First-principles data

| Compound | System | Theory | Remark | Principal ¹⁷O hyperfine value (smallest in size) [MHz] | Principal ¹⁷O hyperfine value (middle in size) [MHz] | Principal ¹⁷O hyperfine value (largest in size) [MHz] | Core-polarization part of the isotropic ¹⁷O hyperfine coupling [MHz] |
|---|---|---|---|---|---|---|---|
| beta-gallium oxide | Al–Fe defect pair (Al_Ga–Fe_Ga), charge +1, spin 2, on the Ga site with 6 O at a mean 2.00 Å and the Ga site with 6 O at a mean 2.00 Å, about C1 symmetry, nucleus: O with 1 Fe at 1.86 Å, 1 Ga at 1.90 Å and 1 Al at 1.99 Å, 1.86 Å from the atom with the most spin | HSE | the ground state is unsure | -0.84 | -8.41 | -13.8 | 1.40 |